Calculated properties

Sc<sub>5</sub>Fe<sub>2</sub>Cu in Fmmm, neutral scandium-on-copper antisite defect, 32-atom cell, μ<sub>i</sub> = μ<sub>i</sub>(pure element) | DFT (PBEsol) (remark: doubtful: the cells may be in different spin or electronic states, so their differences needn't come from the stated change) | formation energy 1.8 eV
Ti<sub>8</sub>C<sub>3</sub>N<sub>5</sub> in P-1, neutral nitrogen monovacancy (site 1 of 3), 32-atom cell, μ<sub>i</sub> = μ<sub>i</sub>(pure element) | PET-MAD-S 1.6 (machine-learned potential) | formation energy 3.0 eV
BaLa5S8 in I-4, neutral La vacancy (site 1 of 2), 28-atom cell, from the pure elements | PET-OMat-S (machine-learned potential) (remark: doubtful: the cell, or its vacuum, may be too small for this result) | formation energy 3.4 eV
BaTiNiP2 in I-4m2, neutral Ni-on-Ti antisite, 25-atom cell, from the pure elements | DFT (LDA) (remark: doubtful: it includes the strain energy of another functional's geometry) | formation energy 1.9 eV
La<sub>2</sub>YNi in Pnma, neutral lanthanum self-interstitial, 32-atom cell, μ<sub>i</sub> = μ<sub>i</sub>(pure element) | DFT (r2SCAN) | formation energy 1.9 eV
Ba<sub>2</sub>AuO<sub>2</sub>Cl in R-3m, neutral barium monovacancy, 42-atom cell, μ<sub>i</sub> = μ<sub>i</sub>(pure element) | MACE-MPA-0 (machine-learned potential) | formation energy 5.6 eV
V<sub>2</sub>Pd in Fd-3m, neutral nitrogen interstitial, 24-atom supercell, Pd-rich conditions | vdW-DF3-opt1 (remark: doubtful: it includes the strain energy of another functional's geometry) | formation energy -0.2 eV
V<sub>3</sub>InC<sub>2</sub> in P6<sub>3</sub>/mmc, neutral indium-on-vanadium antisite defect (3-fold site), 48-atom cell, μ<sub>i</sub> = μ<sub>i</sub>(pure element) | PET-OMAD-S (machine-learned potential) | formation energy 3.5 eV
Ti<sub>2</sub>NiAl in I4/mmm, neutral aluminum-on-nickel antisite defect, 32-atom cell, μ<sub>i</sub> = μ<sub>i</sub>(pure element) | DFT (PBEsol) (remark: doubtful: it relaxed to a cell whose proportions differ from the given one's by over 8%) | formation energy 0.8 eV
Ir<sub>3</sub>Cu in P4/mmm, neutral copper-on-iridium antisite defect (next to 12 Ir), 32-atom supercell, Cu-rich conditions | DFT (r2SCAN) | formation energy 0.9 eV
Pb<sub>6</sub>SnSe<sub>7</sub> in C2/m, neutral lead-on-selenium antisite defect (site 1 of 4), 42-atom cell, μ<sub>i</sub> = μ<sub>i</sub>(pure element) | PET-OMAD-S (machine-learned potential) | formation energy 2.3 eV
Mg<sub>3</sub>Ru<sub>3</sub>Ga<sub>2</sub>B in P-62m, neutral boron-on-ruthenium antisite defect, 27-atom cell, μ<sub>i</sub> = μ<sub>i</sub>(pure element) | rMS-RPBEl (remark: doubtful: it includes the strain energy of another functional's geometry) | formation energy 1.4 eV